Formula & Symmetry & Case & Method & Remark & Highest-frequency Γ mode without LO–TO splitting [cm^-1] \\
\hline
Sn$_2$GePb$_5$ & Cmm2 & +1% biaxial strain in the (001) plane & PBEsol & without LO-TO splitting & 183 \\